| Compound | System | Method | Remark | IR intensity per cell with the field normal to the surface [km/mol] |
|---|---|---|---|---|
| α-cristobalite SiO<sub>2</sub>(101) with a single-silanol density of 4.9 nm⁻² | band of the O-H stretch of hydrogen-bonded OH bonded to Si (one mode per cell) at the reacting site after the step O-H* + Hf(MeCp)2Me(OMe) → O-Hf(MeCp)Me(OMe)* + MeCpH, supercell cross-section 1.6 nm² | PBEsol | not checked against measurements; the product may have lower forms | 380 |